Calculated properties

Task: estimate the r2SCAN + T-matrix and Boltzmann transport result for a Fe atom occupying a Ga lattice site in β-Ga2O3 (octahedral Ga site, charge state +1, 2 unpaired electrons, no free-carrier scattering, 1×10²⁰ cm⁻³) (remark: this method missed its lab check on dopants that give free carriers; leaves out scattering by the defect's spin or reorientation; the change in the bonds probably reaches beyond the atoms calculated).
Answer: mean phonon-defect scattering rate from the mass change alone (1.5 THz) 0.017 ns⁻¹, mean phonon-defect scattering rate from the mass change alone (2 THz) 0.061 ns⁻¹, mean phonon-defect scattering rate from the mass change alone (3 THz) 0.30 ns⁻¹, mean phonon-defect scattering rate from the mass change alone (4 THz) 2.4 ns⁻¹ and mean phonon-defect scattering rate from the mass change alone (6 THz) 4.6 ns⁻¹